DFT (PBEsol) predicts that the neutral W vacancy in a sheet of WS2 (tungsten(IV) sulfide) (in the tungsten-rich limit, using a cell of 36 atoms) (remark: doubtful: it includes the strain energy of another functional's geometry) has a formation energy of 6.9 eV.
PET-OMat-S (machine-learned potential) gives a neutral N vacancy (next to 2 Al and 3 Sc) in ScAlN2 (P-6m2) (48-atom cell, from the pure elements) a formation energy of 2.9 eV.
MACE-MPA-0 (machine-learned potential) gives a neutral O vacancy (next to 1 Ga and 2 Sc) in ScGa3O6 (Cm) (30-atom cell, from the pure elements) a formation energy of 5.1 eV.
SevenNet-l3i5 (machine-learned potential) gives the neutral Cu vacancy in ThCu2H2 (#191) (vs. pure elements, 30 atoms/cell) a formation energy of 0.7 eV.
r2SCAN meta-GGA predicts that the neutral Ni vacancy (next to 2 In, 6 Ni and 3 Sb) in Ni4InSb (#187) (vs. pure elements, 36 atoms/cell) (remark: doubtful: it includes the strain energy of another functional's geometry) has a formation energy of -0.2 eV.
r2SCAN meta-GGA predicts that a neutral Ti vacancy in TaTiB4 (P6/mmm) (24-atom cell, from the pure elements) (remark: doubtful: it includes the strain energy of another functional's geometry) has a formation energy of 3.5 eV.
PET-OMat-S (machine-learned potential) predicts that a neutral B vacancy in AlBAs2 (P-4m2) (32-atom cell, from the pure elements) has a formation energy of 0.9 eV.
DFT (PBE) predicts that the neutral Si vacancy (site 3 of 8) in HfTi2TaSi8 (#6) (vs. pure elements, 24 atoms/cell) has a formation energy of 0.9 eV.
PET-OMat-S (machine-learned potential) gives a neutral Ir vacancy in IrPtSi2 (P21/m) (32-atom cell, from the pure elements) a formation energy of 2.4 eV.
rev-vdW-DF2 gives a neutral native Te interstitial in Mo4S5SeTe2 (#156) (vs. pure elements, 36 atoms/cell) a formation energy of 2.4 eV.
PET-MAD-S 1.6+D3(BJ) (machine-learned potential) predicts that a neutral native Al interstitial in In2GaAlSb4 (#6) (vs. pure elements, 32 atoms/cell) has a formation energy of 1.3 eV.
DFT (PBE) gives a neutral Mg vacancy in h-MgO (P63/mmc) (32-atom cell, Mg-rich) a formation energy of 8.3 eV.
PET-OMat-S (machine-learned potential) gives the neutral Si vacancy in GeSi3 (#148) (in the germanium-rich limit, using a cell of 32 atoms) a formation energy of 1.8 eV.
PET-OMAD-S (machine-learned potential) predicts that neutral antisite W on the Al sublattice (site 4 of 5) in WMoAl10 (#149) (vs. pure elements, 36 atoms/cell) has a formation energy of 0.9 eV.
PET-MAD-S 1.6 (machine-learned potential) gives the neutral Sc vacancy (next to 3 Se and 3 Te) in GeSc2Se2Te2 (#160) (vs. pure elements, 28 atoms/cell) (remark: doubtful: it includes the strain energy of another functional's geometry) a formation energy of 3.6 eV.
r2SCAN meta-GGA predicts that neutral antisite Ta on the Nb sublattice (site 1 of 2) in HfTaNb2N4 (#156) (vs. pure elements, 32 atoms/cell) has a formation energy of 0.2 eV.